With MACE-MPA-0 (machine-learned potential), we obtain for hexagonal La2O2S a lowest optical phonon at the zone centre (negative if imaginary) of 86.30 cm⁻¹.
Calculations on Ba3HfTi2O9 (P4/mmm) with MACE-MPA-0 (machine-learned potential) yield a lowest optical phonon at the zone centre (negative if imaginary) of -276.9 cm⁻¹.
Calculations on wurtzite CdS (-2.4% (0001) biaxial strain, out-of-plane dimension fixed) with GGA-PBE yield a lowest optical phonon at the zone centre (negative if imaginary) of 38.88 cm⁻¹.
Calculations on WC-type TaN with GGA-PBEsol yield a lowest optical phonon at the zone centre (negative if imaginary) of 533.9 cm⁻¹.
Calculations on InAlPAs (Pmm2, #25) (ε_[001] = +1%, uniaxial) with GGA-PBEsol yield a lowest optical phonon at the zone centre (negative if imaginary) of 76.40 cm⁻¹.
With MACE-MPA-0 (machine-learned potential), we obtain for Ag3Mo (Fm-3m) (remark: not the ground state) a lowest optical phonon at the zone centre (negative if imaginary) of 103.9 cm⁻¹.
With GGA-PBE, we obtain for L12 Pt3Zn a lowest optical phonon at the zone centre (negative if imaginary) of 103.2 cm⁻¹.
Calculations on K4Br3Cl (Im-3m, #229) with MACE-MPA-0 (machine-learned potential) yield a lowest optical phonon at the zone centre (negative if imaginary) of -32.79 cm⁻¹.